First-principles data

compound  symmetry  case  theory  remark  result
c-diindium trioxide  -  H interstitial (H_i), ground-state structure at each charge state q  hybrid DFT (HSE06)  not checked against measurements  relaxation volume in charge state +1 with the Fermi level at the valence band maximum 3.6 Å^3; relaxation volume (charge state +1, electron reservoir at the CBM) 9.6 Å^3; (dE_f/dε_∥)_min over orientations, (001) biaxial strain, tension positive, q = +1, E_F = E_VBM -55 meV/%; (dE_f/dε_∥)_max over orientations, (001) biaxial strain, tension positive, q = +1, E_F = E_VBM -12 meV/%; strain sensitivity of the defect formation energy under [110] uniaxial tensile stress, signed minimum over orientations (q = +1, Fermi level at VBM) -21 meV/%; formation energy change per unit tensile strain under [110] uniaxial stress, highest value over orientations, q = +1, E_F at the valence band maximum 0 meV/%
benzaldehyde adsorbed on Mo(110), with half a layer of O in threefold hollows (2×1)  -  molecular adsorption, coverage 0.89 nm⁻²  r2SCAN+rVV10  -  shortest adsorbate–surface C–Mo distance 2.25 angstrom; shortest adsorbate–surface O–Mo distance 2.10 angstrom; largest change in C-O bond length on adsorption 0.197 angstrom; largest change in C-H bond length on adsorption -0.022 angstrom; largest-magnitude change in C-C bond length on adsorption (signed) 0.018 angstrom
Fe single atom + V_Se(top) in free-standing 1T-HfSe2 monolayer  -  adsorbed from below  r2SCAN+rVV10  this method missed its lab check  z (mid-plane of the sheet = 0) -1.43 angstrom
cubic boron monoarsenide  -  substitutional W on the B site (WB), 1E20 defects/cm3 of charge -1, W shifted off its lattice site (interstitial-like, adjacent vacancy), no phonon scattering by carriers, single-mode RTA, 300 K  r2SCAN + T-matrix and Boltzmann transport  this method missed its lab check on dopants that give free carriers; rough, as its electronic state depends on the k-points  50% accumulation frequency of the lattice thermal conductivity 1.0 THz; phonon mean free path ℓ at which the normalised accumulated κ is 50% 1900 nm
c-boron monophosphide  -  substitutional S on the P site (SP), dopant-favourable growth limit, (Δμ_S, Δμ_P) = (-0.69, -0.7) eV with respect to the elements  r2SCAN with HSE06 band edges + a hydrogenic model with r2SCAN's band mass  not checked against measurements  defect formation energy at the valence band maximum (q = 0) 2.14 eV
O-vacancy defect near the interface of an amorphous HfO2 film on amorphous InGaZn4O7  -  site in the amorphous InGaZn4O7 film, 6.7 Å off interface 1, bonds to 2 gallium and 1 zinc  hybrid DFT (HSE06)  one site in one model; a metastable level; the glass itself may hold the carrier; this method missed its lab check  (+1/0) charge transition level above the a-InGaZn4O7 VBM 1.77 eV; energy from the +1/0 transition level up to the amorphous InGaZn4O7 CBM 0.70 eV; (+1/0) charge transition level above the a-HfO2 VBM 1.46 eV; energy from the +1/0 transition level up to the amorphous HfO2 CBM 4.09 eV
CH2C(CH2)OH(ads) → CH2C(CH2)O(ads) + H(ads) on the Ir(111) surface  -  -  rev-vdW-DF2  this method missed its lab check  activation barrier relative to the adsorbed reactant 0.41 eV
gas-phase dissociation tBu-dad⁺ → (CH3)3CNCHCHNC(CH2)(CH3)2 + H⁺  -  parent molecule: 1,4-di-tert-butyl-1,4-diazabutadiene  ωB97M-V//ωB97X-D3(BJ)  not checked against measurements; the ion is at best metastable  dissociation energy (T = 0 K) 9.45 eV
the gas-phase dissociation PCl3⁺ → PCl2 + Cl⁺  -  -  ωB97M-V//ωB97X-D3(BJ)  not checked against measurements  dissociation energy (T = 0 K) 6.52 eV
tetragonal P42/nmc ZrO2 with Ca substituting 9.38% of the cation sites and charge-compensating vacancies on 4.69% of the O sites  -  unstressed, disorder represented by a single Zr29Ca3O61 quasirandom cell  r2SCAN+rVV10  -  Born effective charge Z* of Ca (average) 2.51 e; Born effective charge Z* of Zr (average) 5.37 e; Born effective charge Z* of O (average) -2.68 e
dissociation of adsorbed CH3N into adsorbed CH3 and adsorbed N on the Si-terminated (021) surface of C49-TiSi2 (indexed with a < c < b)  -  -  harmonic transition-state theory on rev-vdW-DF2  this method missed its lab check on barriers  log10 of the rate constant of the forward reaction in s⁻¹ at 200 °C -4.5; log10 of the rate constant of the forward reaction in s⁻¹ at 300 °C -1.1; log10 of the rate constant of the forward reaction in s⁻¹ at 400 °C 1.2; log10(k_rev/s⁻¹) at 300 °C, per site at unit coverages -8.5
vacancy-compensated Fe-doped Pca2₁ Hf0.5Zr0.5O2, Fe on 18.8% of cation sites and vacancies on 4.69% of O sites  -  zero stress, single Hf13Zr13Fe6O61 SQS cell, homogeneous polarization switching with polar and spacer layers interchanged  r2SCAN+rVV10  this method missed its lab check; includes an atom's hop to another site; an electronic state is unsure; real films switch at far lower fields  homogeneous-switching coercive field from the path's steepest slope, forward 17.1 MV/cm; intrinsic switching field from the maximum slope of the energy path, backward 5.9 MV/cm
GaN:Si (P6_3mc, N_Si = 9.2×10²⁰ cm⁻³, substitutional on 2.08% of the N sublattice)  -  without spin-orbit coupling, periodic arrangement of neutral dopant atoms, undoped bulk r2SCAN cell dimensions  DFT (r2SCAN)  not checked against measurements  computed intrinsic band gap of the host material 2.326 eV
HfSn2  P6_222  crystal structure from r2SCAN  DFT (r2SCAN)  -  ⟨v_F⟩ 7.30 ×10⁵ m/s
pristine W(110)  -  reaction Ru(EtCp)(dmpd) → Ru(dmpd)* + EtCp* (Ru(EtCp)(dmpd) = (2,4-dimethylpentadienyl)(ethylcyclopentadienyl)ruthenium), 1.13 nm² supercell  r2SCAN+rVV10  this method missed its lab check on barriers; a higher saddle may lie on the way; crowded by its periodic images; the adsorbed molecule has a nearly broken bond; the saddle may be that of another motion  E_a from the adsorbed state 1.13 eV
wurtzite GaN  P63mc  Ir on Ga's site, net spin 2 μB at charge 0 and 3 μB at charge -1  hybrid DFT (HSE06)  such values missed their lab check  reorganization energy in charge state 0, from the optimized geometry of charge state -1 0.66 eV; dimensionless Huang–Rhys coupling constant S for the defect relaxing in charge state 0 from its charge -1 geometry 21; ħΩ (charge 0, 0/-1 configuration coordinate) 27 meV; reorganization energy in charge state -1, from the optimized geometry of charge state 0 0.66 eV; dimensionless Huang–Rhys coupling constant S for the defect relaxing in charge state -1 from its charge 0 geometry 21; ħΩ (charge -1, 0/-1 configuration coordinate) 26 meV